{"formula": "Li4BaSrCaSi2N6", "sg": "C2", "case": "(101) face", "xc": "r²SCAN", "surface energy [J/m²]": 1.0}
{"formula": "TiNb10VB24", "sg": "P-6m2", "case": "(10-12) surface", "xc": "r²SCAN", "surface energy [J/m²]": 2.4}
{"formula": "LiSbO3", "sg": "Pnna", "case": "(101) face", "xc": "r2SCAN+rVV10", "surface energy [J/m²]": 1.6}
{"formula": "YCuI4", "sg": "P4/nbm", "case": "(211) face", "xc": "r2SCAN+D4", "surface energy [J/m²]": 0.2}